DFT results

Q: What does r²SCAN on HSE06 geometries give for Mn substituting for In in c-In2O3 (charge 0, spin 2, on the In site with 6 O at a mean 2.19 Å, about C2 symmetry, nucleus: In with 6 O at 2.13 to 2.28 Å, 3.77 Å from the atom with the most spin, mean of 2 alike)?
A: The NQCC of ¹¹⁵In is 167 MHz and the Voronoi atomic spin population ρ is 0.003 electrons.